Computed values

Within r2SCAN and r2SCAN+rVV10, TlErP2Se6 (P21) is found to have a highest polar longitudinal optical phonon frequency of 509 cm⁻¹.

Within r2SCAN meta-GGA, delafossite copper scandium oxide (R-3m) is found to have a highest polar longitudinal optical phonon frequency of 747 cm⁻¹.

Within r2SCAN and r2SCAN+rVV10, Cu2WTe4 (P-42m) is found to have a highest polar longitudinal optical phonon frequency of 249 cm⁻¹.

SrMn(SeO3)2 (P21/c) was studied in r2SCAN+U and HSE06, where its highest polar longitudinal optical phonon frequency equals 831 cm⁻¹.

La3Mo4O16F (P-1) was studied in r2SCAN meta-GGA, where its highest polar longitudinal optical phonon frequency equals 991 cm⁻¹.

Within r2SCAN meta-GGA, lithium niobite (LiNbO2) is found to have a highest polar longitudinal optical phonon frequency of 733 cm⁻¹.

LaBiO4 (C2/c) was studied in r2SCAN meta-GGA, where its highest polar longitudinal optical phonon frequency equals 635 cm⁻¹.

Within r2SCAN and r2SCAN+rVV10, Zn2TeSe (Cm) is found to have a highest polar longitudinal optical phonon frequency of 236 cm⁻¹.

Within r2SCAN and r2SCAN+rVV10, NaGaCl4 (sodium tetrachlorogallate) (P212121) is found to have a highest polar longitudinal optical phonon frequency of 398 cm⁻¹.

Within r2SCAN meta-GGA, LiH2C5O4 (P-1) is found to have a highest polar longitudinal optical phonon frequency of 3212 cm⁻¹.

Cu2MgO4 (I41/amd) was studied in r2SCAN meta-GGA, where its highest polar longitudinal optical phonon frequency equals 744 cm⁻¹.

Within r2SCAN and HSE06, K2Na2Gd4Nb2O13 (C2/c) is found to have a highest polar longitudinal optical phonon frequency of 849 cm⁻¹.